Simulation summary

Task: estimate the r²SCAN+U result for rhombohedral LiMnF4 [R3, No. 146].
Answer: formation enthalpy -2.72 eV per atom

Q: What does HSE06 give for RbLuW2O8 [C2/c]?
A: The calculated bandgap is 5.11 eV.

Q: What does r2SCAN give for monoclinic CsBaTa2S6 [Cm, No. 8]?
A: The volume per atom is 25.6 A^3/atom.

Q: What does r2SCAN give for monoclinic Li2Fe5S8 [C2/m, No. 12]?
A: The magnetic moment is 0.26 μB per atom.

Task: estimate the r2SCAN result for triclinic La3Mg2SbO9 [P1, No. 1].
Answer: theoretical density 6.36 g/cc, energy relative to the most stable decomposition products 15 meV/atom and cohesive energy 5.98 eV per atom

Task: estimate the the learned potential PET-MAD, at its own relaxed structure and not DFT's result for monoclinic RbSi3BO8 [P2, No. 3].
Answer: V0 (MLIP-relaxed structure) 14.22 A^3/atom, MLIP formation energy (MLIP-relaxed structures) -2.844 eV per atom and formation energy with respect to competing phases, with relaxations and energies from the same ML interatomic potential 47 meV/atom

Task: estimate the r2SCAN result for Th2Pd2Sn [P4/mbm].
Answer: formation enthalpy -0.89 eV per atom

Task: estimate the r2SCAN result for trigonal ZnSn2Sb2 [P-3m1, No. 164].
Answer: formation enthalpy 0.11 eV per atom

Q: What does r2SCAN give for Ca4Bi2O [I4/mmm]?
A: The r2SCAN high-frequency relative permittivity is 8.69.

Task: estimate the HSE06 result for cubic ThNF [F-43m, No. 216].
Answer: volume per atom 15.2 A^3/atom

Q: What does HSE06 give for Sr2TeOF6 [Cc]?
A: The calculated bandgap is 5.85 eV.

Task: estimate the HSE06 result for SbTeBr [P3m1].
Answer: calculated bandgap 1.15 eV